Simulation summary

orthorhombic Sr₃Ga₂SnPb (space group Imm2, No. 44), fixed Sr₃Ga₂SnGe cell by DFT-r2SCAN (remark: without LO-TO splitting) -> top zone-centre optical mode 272 cm⁻¹
Cu2HgBrCl2I (space group P1) by GFN1-xTB (tight binding) -> polycrystalline transverse sound velocity 1.282 km/s, Debye characteristic temperature from elastic data 139.9 K
CuZnBi (space group F-43m) by DFT-HSE06 -> formation energy per atom 0.05 eV/atom
Ba5Bi2OTe (space group P4/mmm) by DFT-PBEsol -> volume per atom 37.9 A^3/atom